Relaxed structures from a DFT study of the reaction H2(g) + Cl* → H* + HCl(g) (exchange with a surface group; the two bonds swap partners) at a surface Si atom on otherwise H-covered 3C-SiC(001)-2×1

They can include metastable forms and reference structures, such as a clean host or a free molecule. Learned potentials proposed many of the starting structures, and made any amorphous part.

A slab (C48ClH33Si64), relaxed in r2SCAN+rVV10 with the first 48 atoms held:
146
Lattice="12.311 0 0 0 12.311 0 0 0 25" pbc="T T F"
H 1.539 1.739 6
H 4.617 1.739 6
H 7.694 1.739 6
H 10.772 1.739 6
H 1.539 4.416 6
H 4.617 4.416 6
H 7.694 4.416 6
H 10.772 4.416 6
H 1.539 7.895 6
H 4.617 7.895 6
H 7.694 7.895 6
H 10.772 7.895 6
H 1.539 10.572 6
H 4.617 10.572 6
H 7.694 10.572 6
H 10.772 10.572 6
Si 1.539 1.21 7.393
Si 4.617 1.21 7.393
Si 7.694 1.21 7.393
Si 10.772 1.21 7.393
Si 1.539 4.946 7.393
Si 4.617 4.946 7.393
Si 7.694 4.946 7.393
Si 10.772 4.946 7.393
Si 1.539 7.365 7.393
Si 4.617 7.365 7.393
Si 7.694 7.365 7.393
Si 10.772 7.365 7.393
Si 1.539 11.101 7.393
Si 4.617 11.101 7.393
Si 7.694 11.101 7.393
Si 10.772 11.101 7.393
C 0 1.539 8.399
C 3.078 1.539 8.399
C 6.156 1.539 8.399
C 9.233 1.539 8.399
C 0 4.617 8.399
C 3.078 4.617 8.399
C 6.156 4.617 8.399
C 9.233 4.617 8.399
C 0 7.694 8.399
C 3.078 7.694 8.399
C 6.156 7.694 8.399
C 9.233 7.694 8.399
C 0 10.772 8.399
C 3.078 10.772 8.399
C 6.156 10.772 8.399
C 9.233 10.772 8.399
Si 3.09 0 9.527
Si 6.143 0 9.527
Si 9.246 0 9.526
Si 12.3 0 9.527
Si 3.09 3.078 9.457
Si 6.142 3.078 9.457
Si 9.244 3.078 9.456
Si 12.3 3.077 9.455
Si 3.09 6.155 9.528
Si 6.142 6.155 9.528
Si 9.245 6.156 9.527
Si 12.299 6.156 9.525
Si 3.09 9.233 9.457
Si 6.143 9.233 9.457
Si 9.244 9.233 9.456
Si 12.3 9.234 9.455
C 1.539 3.077 10.532
C 7.692 3.079 10.536
C 1.539 9.234 10.532
C 7.692 9.232 10.536
C 1.54 0 10.575
C 4.617 0 10.628
C 7.696 0 10.573
C 10.773 0 10.627
C 4.617 3.08 10.59
C 10.773 3.074 10.581
C 1.539 6.155 10.574
C 4.617 6.155 10.632
C 7.693 6.155 10.58
C 10.773 6.156 10.625
C 4.617 9.231 10.59
C 10.773 9.237 10.581
Si 1.54 1.552 11.623
Si 7.695 1.551 11.623
Si 1.538 4.603 11.621
Si 7.696 4.603 11.628
Si 1.538 7.709 11.621
Si 7.696 7.708 11.628
Si 1.54 10.759 11.623
Si 7.695 10.76 11.623
Si 4.617 1.552 11.719
Si 10.773 1.551 11.716
Si 4.613 4.606 11.725
Si 10.775 4.599 11.709
Si 4.613 7.705 11.724
Si 10.776 7.713 11.708
Si 4.617 10.759 11.718
Si 10.773 10.76 11.716
C 0.02 1.545 12.758
C 3.058 1.546 12.761
C 6.178 1.545 12.756
C 9.214 1.544 12.758
C 0.017 4.606 12.752
C 3.053 4.611 12.76
C 6.169 4.615 12.783
C 9.223 4.603 12.751
C 0.017 7.705 12.751
C 3.053 7.701 12.759
C 6.169 7.696 12.782
C 9.223 7.708 12.751
C 0.02 10.766 12.758
C 3.058 10.765 12.76
C 6.178 10.766 12.756
C 9.214 10.766 12.758
Si 0.348 0 13.788
Si 2.73 0 13.79
Si 6.504 0 13.787
Si 8.886 0 13.788
Si 0.347 3.078 13.803
Si 2.728 3.079 13.807
Si 6.507 3.067 13.815
Si 8.889 3.076 13.805
Si 0.337 6.156 13.775
Si 2.705 6.156 13.785
Si 6.564 6.156 13.775
Si 8.914 6.156 13.768
Si 0.347 9.233 13.803
Si 2.729 9.233 13.806
Si 6.506 9.243 13.815
Si 8.889 9.235 13.805
H 5.792 -0.001 15.09
H 9.596 0 15.093
H 11.949 0 15.092
H 5.788 3.032 15.111
H 3.445 3.083 15.108
H 9.609 3.078 15.103
H 11.94 3.08 15.103
H 3.357 6.157 15.11
H 9.588 6.156 15.091
H 11.94 6.156 15.081
H 3.45 9.23 15.104
H 9.608 9.232 15.104
H 11.94 9.23 15.102
H 5.787 9.278 15.11
H 3.439 12.309 15.095
Cl 5.884 6.156 15.736
H 4.893 8.619 17.728
H 4.295 9.058 17.707

A slab (C48H32Si64), relaxed in r2SCAN+rVV10 with the first 48 atoms held:
144
Lattice="12.311 0 0 0 12.311 0 0 0 25" pbc="T T F"
H 1.539 1.739 6
H 4.617 1.739 6
H 7.694 1.739 6
H 10.772 1.739 6
H 1.539 4.416 6
H 4.617 4.416 6
H 7.694 4.416 6
H 10.772 4.416 6
H 1.539 7.895 6
H 4.617 7.895 6
H 7.694 7.895 6
H 10.772 7.895 6
H 1.539 10.572 6
H 4.617 10.572 6
H 7.694 10.572 6
H 10.772 10.572 6
Si 1.539 1.21 7.393
Si 4.617 1.21 7.393
Si 7.694 1.21 7.393
Si 10.772 1.21 7.393
Si 1.539 4.946 7.393
Si 4.617 4.946 7.393
Si 7.694 4.946 7.393
Si 10.772 4.946 7.393
Si 1.539 7.365 7.393
Si 4.617 7.365 7.393
Si 7.694 7.365 7.393
Si 10.772 7.365 7.393
Si 1.539 11.101 7.393
Si 4.617 11.101 7.393
Si 7.694 11.101 7.393
Si 10.772 11.101 7.393
C 0 1.539 8.399
C 3.078 1.539 8.399
C 6.156 1.539 8.399
C 9.233 1.539 8.399
C 0 4.617 8.399
C 3.078 4.617 8.399
C 6.156 4.617 8.399
C 9.233 4.617 8.399
C 0 7.694 8.399
C 3.078 7.694 8.399
C 6.156 7.694 8.399
C 9.233 7.694 8.399
C 0 10.772 8.399
C 3.078 10.772 8.399
C 6.156 10.772 8.399
C 9.233 10.772 8.399
Si 3.09 0 9.526
Si 6.143 0 9.526
Si 9.245 0 9.527
Si 12.299 0 9.526
Si 3.089 3.078 9.456
Si 6.144 3.078 9.456
Si 9.245 3.078 9.456
Si 12.299 3.078 9.456
Si 3.09 6.155 9.526
Si 6.143 6.156 9.527
Si 9.245 6.156 9.527
Si 12.299 6.155 9.526
Si 3.089 9.233 9.456
Si 6.144 9.233 9.456
Si 9.245 9.233 9.456
Si 12.299 9.233 9.456
C 1.539 3.078 10.534
C 7.694 3.078 10.534
C 1.539 9.233 10.534
C 7.694 9.233 10.534
C 1.539 0 10.575
C 4.617 0 10.628
C 7.694 0 10.575
C 10.772 0 10.628
C 4.617 3.078 10.587
C 10.772 3.078 10.587
C 1.539 6.155 10.575
C 4.617 6.156 10.628
C 7.694 6.156 10.575
C 10.772 6.155 10.628
C 4.617 9.233 10.587
C 10.772 9.233 10.586
Si 1.539 1.552 11.623
Si 7.694 1.552 11.623
Si 1.539 4.604 11.623
Si 7.694 4.604 11.623
Si 1.539 7.707 11.623
Si 7.694 7.708 11.623
Si 1.539 10.759 11.623
Si 7.694 10.759 11.623
Si 4.617 1.551 11.717
Si 10.772 1.551 11.717
Si 4.617 4.604 11.717
Si 10.772 4.604 11.717
Si 4.617 7.707 11.717
Si 10.772 7.707 11.717
Si 4.617 10.76 11.717
Si 10.772 10.76 11.717
C 0.02 1.545 12.759
C 3.058 1.545 12.759
C 6.175 1.545 12.76
C 9.213 1.545 12.759
C 0.02 4.61 12.76
C 3.058 4.61 12.759
C 6.175 4.61 12.76
C 9.213 4.61 12.759
C 0.02 7.701 12.759
C 3.058 7.701 12.759
C 6.175 7.701 12.759
C 9.213 7.701 12.759
C 0.02 10.766 12.759
C 3.058 10.766 12.759
C 6.175 10.766 12.759
C 9.213 10.766 12.759
Si 0.348 0 13.789
Si 2.73 0 13.789
Si 6.504 0 13.789
Si 8.885 0 13.789
Si 0.348 3.078 13.805
Si 2.729 3.078 13.805
Si 6.504 3.078 13.805
Si 8.885 3.078 13.805
Si 0.348 6.156 13.789
Si 2.73 6.156 13.789
Si 6.504 6.156 13.789
Si 8.885 6.156 13.789
Si 0.348 9.233 13.805
Si 2.729 9.233 13.805
Si 6.504 9.233 13.805
Si 8.885 9.233 13.805
H 3.439 0 15.094
H 5.795 0 15.094
H 9.595 0 15.094
H 11.95 0 15.094
H 3.445 3.078 15.106
H 5.787 3.078 15.105
H 9.602 3.078 15.105
H 11.944 3.077 15.107
H 3.44 6.156 15.094
H 5.795 6.156 15.094
H 9.594 6.155 15.094
H 11.95 6.156 15.094
H 3.445 9.233 15.106
H 5.787 9.233 15.105
H 9.602 9.233 15.106
H 11.943 9.233 15.106
